When an O atom (in C2H8NOSi; bonded to H and Si; accepting an H bond from O, donating an H bond to O) of the adsorbed product of the step O-SiH(NMe2)2* + H2O → O-SiH(NMe2)(OH)* + HNMe2 (earlier: SiH(NMe2)3 binds at O-H and loses NMe2 as HNMe2) on amorphous SiO2 with 4.1 OH groups/nm² (surface coverage 0.69 nm⁻²) is calculated with HSE06 ΔSCF on r2SCAN+rVV10 geometries (remark: not checked against measurements; one small patch, and a learned potential made the glass; the surface is metastable, as it has a lower form; the product may have lower forms), the O 1s binding energy shift relative to O bonded to 2 H in gas-phase H2O is -1.86 eV. We ran HSE06 hybrid DFT on the Al_{Hf}–V_{O} center in monoclinic HfO2 (space group P2_1/c) (charge +2, spin 1/2, on the O site with 3 Hf at a mean 2.08 Å, about C1 symmetry, nucleus: O with 1 Al at 1.86 Å and 1 Hf at 2.13 Å, with the most spin) and found that its spin-up minus spin-down p occupation in the atom's PAW sphere is 0.667 electrons. When the Al_{Zn}–N_{O} center in InGaZnO4 (space group P2/m) (Ga and Zn ordered in rows, charge +1, spin 1/2, on the O site with 2 Ga and 2 Zn at a mean 2.03 Å, about Cs symmetry, nucleus: O with 2 Ga at 1.92 Å, 1 Zn at 2.03 Å and 1 Al at 2.22 Å, 2.79 Å from the atom with the most spin) is calculated with r2SCAN on HSE06 geometries (remark: in a test radical the isotropic part was over 25% off the all-electron value), the ¹⁷O A_iso is -16.3 MHz and the anisotropic ¹⁷O hyperfine coupling constant b (A∥ = a + 2b) is -4.79 MHz.